Calculated properties

r2SCAN gives BiGeF7 [P21, no. 4] a maximum thickness-shear electromechanical coupling coefficient k² of 2.1 %, a maximum e31,f of 0.16 C m⁻² and a maximum harvesting FOM (e31,f)²/(ε_0ε_r) of 0.28 GPa.
r2SCAN predicts that Ho3CuSiS7 [P63, no. 173] has a maximum thickness-shear electromechanical coupling coefficient k² of 18.9 %, a maximum e31,f of 1.49 C m⁻² and a maximum harvesting FOM (e31,f)²/(ε_0ε_r) of 12.5 GPa.
r2SCAN gives B8O [Cm] a maximum thickness-shear electromechanical coupling coefficient k² of 0.3 %, a maximum e31,f of 0.20 C m⁻² and a maximum harvesting FOM (e31,f)²/(ε_0ε_r) of 0.61 GPa.
r2SCAN predicts that Mg2MoO4(SeO3) [P21, no. 4] has a maximum thickness-shear electromechanical coupling coefficient k² of 4.2 %, a maximum e31,f of 0.36 C m⁻² and a maximum harvesting FOM (e31,f)²/(ε_0ε_r) of 2.1 GPa.
r2SCAN+rVV10 and r2SCAN gives trigonal selenium a maximum thickness-shear electromechanical coupling coefficient k² of 38.0 %, a maximum e31,f of 0.77 C m⁻² and a maximum harvesting FOM (e31,f)²/(ε_0ε_r) of 5.9 GPa.
r2SCAN gives AgCd2AlO4 [I-42m, no. 121] a maximum thickness-shear electromechanical coupling coefficient k² of 18.5 %, a maximum e31,f of 0.94 C m⁻² and a maximum harvesting FOM (e31,f)²/(ε_0ε_r) of 7.5 GPa.
r2SCAN+rVV10 and r2SCAN gives indium(III) selenide [Imm2, no. 44] a maximum thickness-shear electromechanical coupling coefficient k² of 5.3 %, a maximum e31,f of 0.25 C m⁻² and a maximum harvesting FOM (e31,f)²/(ε_0ε_r) of 0.73 GPa.
PBEsol gives La2YB10O19 [C2] a maximum thickness-shear electromechanical coupling coefficient k² of 0.9 %, a maximum e31,f of 0.20 C m⁻² and a maximum harvesting FOM (e31,f)²/(ε_0ε_r) of 0.47 GPa.
r2SCAN+rVV10 and r2SCAN gives BaAs [P-62m, no. 189] a maximum thickness-shear electromechanical coupling coefficient k² of 0.4 %, a maximum e31,f of 0.11 C m⁻² and a maximum harvesting FOM (e31,f)²/(ε_0ε_r) of 0.14 GPa.
r2SCAN+rVV10 and r2SCAN gives Ca3As2P [P-62m] a maximum thickness-shear electromechanical coupling coefficient k² of 0.0 %, a maximum e31,f of 0.02 C m⁻² and a maximum harvesting FOM (e31,f)²/(ε_0ε_r) of 0.01 GPa.
r2SCAN+rVV10 and r2SCAN predicts that AgInSnTe4 [I-4, no. 82] has a maximum thickness-shear electromechanical coupling coefficient k² of 1.4 %, a maximum e31,f of 0.19 C m⁻² and a maximum harvesting FOM (e31,f)²/(ε_0ε_r) of 0.3 GPa.
r2SCAN+rVV10 and r2SCAN gives IrSF [P3m1, no. 156] a maximum thickness-shear electromechanical coupling coefficient k² of 1.8 %, a maximum e31,f of 0.50 C m⁻² and a maximum harvesting FOM (e31,f)²/(ε_0ε_r) of 4.1 GPa.
r2SCAN and HSE06 predicts that La4MnOS6 [P63mc, no. 186] has a maximum thickness-shear electromechanical coupling coefficient k² of 8.1 %, a maximum e31,f of 0.61 C m⁻² and a maximum harvesting FOM (e31,f)²/(ε_0ε_r) of 1.9 GPa.
r2SCAN predicts that Cu3TeS3F [R3m] has a maximum thickness-shear electromechanical coupling coefficient k² of 3.0 %, a maximum e31,f of 0.36 C m⁻² and a maximum harvesting FOM (e31,f)²/(ε_0ε_r) of 0.89 GPa.
r2SCAN+U and HSE06 predicts that Rb2V3O8 [P4bm] has a maximum thickness-shear electromechanical coupling coefficient k² of 10.5 %, a maximum e31,f of 0.24 C m⁻² and a maximum harvesting FOM (e31,f)²/(ε_0ε_r) of 0.91 GPa.
r2SCAN gives pseudocubic Si3P4 [P-43m, no. 215] a maximum thickness-shear electromechanical coupling coefficient k² of 0.1 %, a maximum e31,f of 0.10 C m⁻² and a maximum harvesting FOM (e31,f)²/(ε_0ε_r) of 0.09 GPa.
r2SCAN predicts that HfNb(PO4)3 [R3c, no. 161] has a maximum thickness-shear electromechanical coupling coefficient k² of 0.2 %, a maximum e31,f of 0.12 C m⁻² and a maximum harvesting FOM (e31,f)²/(ε_0ε_r) of 0.17 GPa.
r2SCAN gives Cu2HgSiS4 [Pmn21] a maximum thickness-shear electromechanical coupling coefficient k² of 3.3 %, a maximum e31,f of 0.57 C m⁻² and a maximum harvesting FOM (e31,f)²/(ε_0ε_r) of 2.5 GPa.
r2SCAN gives Y3MgAlS7 [P63, no. 173] a maximum thickness-shear electromechanical coupling coefficient k² of 2.0 %, a maximum e31,f of 0.39 C m⁻² and a maximum harvesting FOM (e31,f)²/(ε_0ε_r) of 1.1 GPa.
r2SCAN gives ordered In0.125Ga0.875N [Cm, no. 8] a maximum thickness-shear electromechanical coupling coefficient k² of 2.7 %, a maximum e31,f of 0.66 C m⁻² and a maximum harvesting FOM (e31,f)²/(ε_0ε_r) of 4.4 GPa.
r2SCAN gives AgBiW2O8 [I-4] a maximum thickness-shear electromechanical coupling coefficient k² of 2.6 %, a maximum e31,f of 0.87 C m⁻² and a maximum harvesting FOM (e31,f)²/(ε_0ε_r) of 2.0 GPa.
r2SCAN+rVV10 and r2SCAN gives ordered Mg0.25Hg0.75Te [P-43m, no. 215] a maximum thickness-shear electromechanical coupling coefficient k² of 0.3 %, a maximum e31,f of 0.11 C m⁻² and a maximum harvesting FOM (e31,f)²/(ε_0ε_r) of 0.1 GPa.
r2SCAN+U and HSE06 gives WOF3 [P212121, no. 19] a maximum thickness-shear electromechanical coupling coefficient k² of 0.3 %, a maximum e31,f of 0.11 C m⁻² and a maximum harvesting FOM (e31,f)²/(ε_0ε_r) of 0.13 GPa.
r2SCAN predicts that Sr4Zr4O11 [Pm, no. 6] has a maximum thickness-shear electromechanical coupling coefficient k² of 2.0 %, a maximum e31,f of 0.70 C m⁻² and a maximum harvesting FOM (e31,f)²/(ε_0ε_r) of 1.1 GPa.